First-principles data

- GdH2Cl (space group R-3m): r2SCAN+rVV10 atomic volume 14.8 Å³ per atom
- PmPr2K3O6 (space group C2/m): DFT-HSE06 (remark: 4f levels left out) computed minimum direct band gap 5.17 eV
- BiPt9Y2 (space group P4/mmm): DFT-r2SCAN CIE L* 79, CIE a* 2, yellowness (b*) -5, chroma (C*_ab) 5
- WHfBaN4 (space group P2_1/m): r2SCAN shifted to the HSE06 gap long-wavelength limit of the optical refractive index n_∞ 2.43, high-frequency dielectric constant 5.92, 589 nm refractive index 2.55, Δn (long-wavelength limit) 0.203, birefringence at 589 nm 0.220, Abbe number (ν_d) 15
- PtNi12Co3 (space group P4/mmm): DFT-r2SCAN atomic volume 11.0 Å³ per atom
- AlInZrMg (space group Pmmm): DFT-r2SCAN mean Bader atomic volume of magnesium 6.3 Å^3, mean Bader atomic volume of zirconium 19.6 Å^3, mean Bader atomic volume of indium 29.4 Å^3, mean Bader atomic volume of aluminum 24.0 Å^3
- GaMnPt2 (space group I4/mmm): DFT-r2SCAN bare intraband plasma frequency ħω_p 6.05 eV, minimum unscreened plasma energy over polarizations 4.68 eV, solar absorptance of an opaque sample 42 %, visible light transmittance of a 10 nm film 28 %, width of the photon-energy range with hyperbolic dispersion 0.00 eV, average interband dielectric loss factor ε″ over the 800–2500 nm band 18
- In6Cu4Y (space group I-42m): DFT-r2SCAN electron occupation of the 5p subshell per indium atom 2.2, occupied In 5p band centre relative to E_F -3.51 eV